Simulation summary

formula & method & remark & conduction-band offset (second layer minus the first layer) [eV] \\
\hline
PbSnO3/Y0.5Bi0.5ScO3 on NdScO3(001) & a dielectric-dependent hybrid+SOC & this method failed a lab check: barrier for electrons & 1.383 \\